DFT results

According to HSE06-D3(BJ)//r²SCAN+rVV10, the etch step (*Si)2GeF2 → the surface without it + GeF2(g) (GeF2 leaving; once the site has reacted with 1 F2; Ge in place of the reacting Si atom) on F-terminated Si(100)-(2×1), one F per dimer atom (surface area of 1.18 nm² per cell) (remark: r2SCAN+rVV10 missed its lab check on barriers) has a forward activation energy of 2.11 eV, an ETS − E_products(ads) of 0.28 eV and an effective barrier including desorption, defined as the largest rise from any state to a later state of 2.41 eV.
At the r²SCAN+rVV10 level, the reaction SiPh(OMe)3 → SiPh(OMe)2* + OMe* (SiPh(OMe)3 = trimethoxy(phenyl)silane) on bare copper(111) (A = 1.48 nm² per cell) (remark: this method missed its lab check on barriers) shows an activation energy from the adsorbed state of 1.14 eV and a ΔE‡ relative to the separated reactants of -0.39 eV.